DFT results

According to PET-OMat-S (machine-learned potential), rhombohedral LiFe6Ge4 in R-3m, No. 166 has a formation energy of -0.16 eV/atom.
According to SevenNet-l3i5 (machine-learned potential), cubic CdPt3 in Pm-3m, No. 221 has a formation energy of -0.20 eV/atom.
According to DFT (PBEsol), tetragonal WSi2 in I4/mmm, No. 139 has a formation energy of -0.45 eV/atom. As measured, it has a formation enthalpy of -22 kcal/mol (C11 tetragonal).
At the LAK level, rock-salt LiCl in Fm-3m (remark: doubtful: it includes the strain energy of another functional's geometry) shows a formation energy of -2.13 eV/atom. In experiments on LiCl (Fm-3m), the formation enthalpy is -408.8 kJ/mol (cubic, 298 K).
At the PBE+D3(BJ)+SOC level, monoclinic Al3P2As in Cm, No. 8 (remark: doubtful: it includes the strain energy of another functional's geometry) shows a formation energy of -0.51 eV/atom.
At the DFT (r2SCAN) level, orthorhombic MgCd2S3 in Imm2, No. 44 shows a formation energy of -1.08 eV/atom.
According to vdW-DF-cx, Ge2SiN4 in Pm (remark: doubtful: it includes the strain energy of another functional's geometry) has a formation energy of -0.54 eV/atom.
According to PET-MAD-S 1.6 (machine-learned potential), tetragonal WGeSi in P4/nmm, No. 129 has a formation energy of -0.08 eV/atom.
According to PET-MAD-S 1.6+D3(BJ) (machine-learned potential), monoclinic Bi4Sb4Se6Te5S in Pm, No. 6 has a formation energy of -0.33 eV/atom.
At the TPSS level, In2Ga2AlSbAs4 in Cm (remark: doubtful: it includes the strain energy of another functional's geometry) shows a formation energy of -0.25 eV/atom.
According to PET-OMat-S (machine-learned potential), trigonal ZnFeTe2 in P-3m1, No. 164 has a formation energy of -0.01 eV/atom.
At the PET-MAD-S 1.6 (machine-learned potential) level, hexagonal Ta2AsP in P-6m2, No. 187 shows a formation energy of -0.82 eV/atom.
At the PET-OMAD-S (machine-learned potential) level, monoclinic Al3Sc4N7 in C2/m, No. 12 shows a formation energy of -1.71 eV/atom.
According to DFT (PBE), HfN in P63/mmc has a formation energy of -1.70 eV/atom. When HfN (Fm-3m) is measured, the formation enthalpy is -373.6 kJ/mol (298.15 K).
At the WC level, Fe3Ni2 in R-3m shows a formation energy of 0.04 eV/atom.
At the PET-OMAD-S (machine-learned potential) level, tetragonal In3PSb2 in I-4m2, No. 119 shows a formation energy of -0.08 eV/atom.